| Compound | Symmetry | Case | Theory | min. optical phonon freq. at Γ (imag. as negative) [cm-1] |
|---|---|---|---|---|
| YSc2In2N5 | Immm | +1.6% biaxial strain in the (001) plane, other dimensions held | PBE | 85.29 |
| NbHfMg₂O₆ | P4/mmm, #123 | - | PBEsol | -239.6 |
| tetragonal CsO₂ | - | -3.6% equibiaxial strain in (001), other strain components zero | PET-OMAD-S (machine-learned potential) | 150.9 |
| MoWTe₄ | P6̄m2, #187 | - | rVV10 | 21.94 |